Task: estimate the LDA result for AlPOTeSe2 [P1] (remark: doubtful: it includes the strain energy of another functional's geometry).
Answer: energy of mixing from AlPOSe3 and AlPOTe3 in the P1 structure 7.199 meV/atom